{"formula": "potassium cesium oxide KCsO", "sg": "P4/nmm, No. 129", "xc": "r²SCAN", "electron effective mass [m0]": 0.55}
{"formula": "cesium sodium indium chloride CsNa₂InCl₆", "sg": "R3, No. 146", "xc": "r²SCAN", "electron effective mass [m0]": 0.82}
{"formula": "francium rhodium fluoride Fr₂RhF₅", "sg": "P4/mmm, No. 123", "xc": "GGA-PBEsol", "remark": "without LO-TO splitting", "maximum zone-center phonon frequency (no LO-TO splitting) [cm^-1]": 501}
{"formula": "cobalt gallium germanide Co₂GaGe₂", "sg": "P3̄m1, No. 164", "xc": "vdW-DF-cx", "formation enthalpy [eV per atom]": -0.27}